DFT results

- orthorhombic CuBS2 in Pca2_1, no. 29: DFT (r2SCAN) density 4.08 g/cm³, energy above the lowest-energy combination of other phases -12 meV atom⁻¹, cohesive energy Ec 4.44 eV atom⁻¹